## N vacancy with added O near the interface of SiO2 on the polar faces of GaN, Ga-face GaN(0001)/SiO2, interface no. 1, 1.3 Å on the GaN side
r2SCAN results
remark: one site in one model; the defect moves or rebonds away from this site; not checked against measurements
binding energy of O relative to a free O atom (positive if bound), charge state +1 before and after binding: 7.22 eV

## OH-terminated amorphous SiO2 (4.1 OH nm⁻²), etch step (*O)3Si(OH) + HCOOH(g) → (*O)2Si(OCHO)(OH) + *OH (HCOOH breaking the Si-O back bond), reacting Si initially has O nearest neighbors at 1.59, 1.62, 1.64 and 1.65 Å and loses its bond to the one at 1.62 Å, 1.45 nm² cell
r2SCAN+rVV10 results
remark: one patch of a glass that a learned potential made; one site of one small amorphous model; the saddle may be that of another motion; the surface is metastable, as it has a lower form; charges from the smooth valence density
summed Bader partial charge of the atoms supplied by the gas (transition state): -0.15 e

## free-standing rutile (P42/mnm) SnO2(110) slab with 4 cation layers, 2×1 lateral supercell (A = 43 Å²), top and bottom surfaces each carrying 1 NH3
r2SCAN+rVV10 results
remark: not checked against measurements
specific surface energy (mean of both faces, relative to the crystal and free NH3 at 0 K): 0.83 J m⁻²
E − E(bulk P42/mnm rutile + free NH3) at 0 K: 277.0 meV per cation
reaction energy per NH3 taken up by the bare film (negative if exothermic): -1.850 eV

## gas-phase dissociation Ni(OMe) → Ni + OCH3
PBE0-D3(BJ)//ωB97X-D3(BJ) results
remark: not checked against measurements
bond dissociation energy at 0 K: 2.56 eV

## excess fluorine atom in a-Ti42Si8N50, in one cell, at the highest saddle of the easiest endless path, with nearby atoms Ti 2.01, Ti 2.03, Ti 2.07, N 2.30, Ti 2.49 Å away, without zero-point energy
RPBE on rescaled r2SCAN geometries results
remark: not checked against measurements; for H in metallic glasses such barriers are mostly above the measured ones; a learned potential made the glass
activation energy for permeation per atom relative to F2 gas: -1.47 eV

## intermediate formed when IrCl3 undergoes gas-phase ligand exchange with Al(CH3)3 to yield Ir(CH3)Cl2 and Al(CH3)2Cl, triplet, with both the old and the new bonds, off the path
PBE0-D3(BJ)//ωB97X-D3(BJ) results
remark: not checked against measurements; strong spin-orbit coupling is left out
enthalpy at 298 K with respect to the infinitely separated reactants: -179.8 kJ mol⁻¹

## formation of the TiF(NH3)⁺/F⁻ ion pair in electron collisions with free TiF2(NH3) molecules
r2SCAN-D4//ωB97X-D3(BJ) results
remark: not checked against measurements
thermochemical threshold at 0 K: 9.32 eV

## C on P's site in free-standing monolayer phosphorene
HSE06 results
remark: such values missed their lab check
acceptor level (0/-1) above E_v: 1.01 eV
acceptor level (0/-1) below E_c: 0.59 eV
absolute (0/-1) transition level (vacuum level = 0): -4.45 eV

## bond-breaking step that turns adsorbed CH3NH into adsorbed CH2NH plus hydrogen adatom on Hf/N-terminated HfN(100)
harmonic transition-state theory on rev-vdW-DF2 results
remark: this method missed its lab check on barriers; the program warned about an electronic state
log₁₀ of the forward rate constant k_f (s⁻¹) at 200 °C: 5.4
log₁₀ of the forward rate constant k_f (s⁻¹) at 300 °C: 6.7
log₁₀ of the forward rate constant k_f (s⁻¹) at 400 °C: 7.6
log10 of the site-normalized backward rate constant in s⁻¹ at unit coverages, 300 °C: 6.7

## substitutional O on the B site (O_B) in freestanding monolayer h-BN
HSE06 results
remark: the same atoms are lower as another defect; depends on the cell's size; not checked against measurements
E_f(q=0), references O2 gas and α-B: 8.03 eV

## NiAl (space group Pm-3m), (401) surface, unreconstructed, vicinal to Al-ended (100), lowest-energy edge termination in PBEsol at midway chemical potentials, whose least coordinated atom is Al with 8 neighbours, with 0.5 fewer Al atoms per period than the crystal and its terraces would have
PBEsol results
remark: not checked against measurements
specific surface energy (chemical potentials midway between the pure elements' limits): 2.12 J m⁻²

## HfF4(100), ligand transfer F* + AlCl(CH3)2 → Cl* + AlF(CH3)2, which hands Cl to a top Hf atom (originally bonded to 6 F), simulation cell with a 1.52 nm² cross-section parallel to the surface
transition-state theory on HSE06-D3(BJ)//r2SCAN+rVV10 results
remark: r2SCAN+rVV10 missed its lab check on barriers; a higher saddle may lie on the way; a lower path may exist; the products lie above the transition state
log10(k/s⁻¹) from the adsorbed state at 150 °C: 9.0
log10(k/s⁻¹) from the adsorbed state at 250 °C: 9.7
log10(k/s⁻¹) from the adsorbed state at 350 °C: 10.1

## O diffusion in bulk hcp Ru
RPBE results
remark: the same calculation in r2SCAN missed its lab check
migration barrier of the interstitial O: 0.99 eV

## Ca-substituted wurtzite ZnO (8.33% cation-site substitution), (0001)-oriented film at -3% biaxial strain, single Zn44Ca4O48 special quasirandom structure, monodomain
r2SCAN+rVV10 results
clamped-ion piezoelectric coefficient e33: -0.71 C/m2
e33 − e33^(0), with e33^(0) the clamped-ion term: 1.73 C/m2
C33 at fixed internal atomic coordinates: 338 GPa

## clean Si(100)-p(2×2) with buckled dimers, N atom (in H8NSi3; bonded to 3 Si) of reacted trisilylamine (split into H8NSi3 (on Si) and H (on Si)), at a coverage of 0.85/nm²
HSE06 ΔSCF on r2SCAN+rVV10 geometries results
remark: its lab check passed, but had no case like this; other products may be lower
binding energy E_b of the nitrogen 1s level with respect to the vacuum level of the surface without adsorbates (calibrated to one measured line): 403.32 eV

## Al2O3/Al0.25Ga0.75N(0001) stack, Al atom (bonded to 2 O at 1.79 to 1.94 Å and 2 N at 1.87 to 1.89 Å; 2.0 Å from the defect's centre; 0.8 Å into the Al0.25Ga0.75N from the interface at the Ga face (0001) of Al0.25Ga0.75N) at an N vacancy (charge +3; 1.5 Å into the Al0.25Ga0.75N from the interface at the Ga face (0001) of Al0.25Ga0.75N) in a stack
r2SCAN ΔSCF on HSE06 geometries results
remark: atoms' shifts narrowly missed their lab check; one small model of the interface; the glass has partly ordered; includes a wider rearrangement of the stack; atoms move off their sites; the frozen core made Al's shifts 12% off in test molecules; not converged with the cell's size
Al 2p core-level shift relative to the same atom in the defect-free structure: 1.43 eV